Calculated properties

Sn₂WZrS₈ (C2/m) | MS2 | DOS near EF (about ±0.4 eV): 0.374 states/eV per atom
FeBr2, sheet, two layers, turned 180°, Br over Br | LDA | DOS near EF (about ±0.2 eV): 1.018 states/eV per atom | spin polarization P close to the Fermi level: -100 % | largest local magnetic moment (spin contribution): 3.442 Bohr magnetons
TaNbN2 (P-6m2) | PET-OMat-S (machine-learned potential) | ΔHf: -1.2 eV/atom
TlYbSSe (R3m) | PBEsol+D3(BJ) (remark: 4f levels left out) | theoretical E_gap: 0.0 eV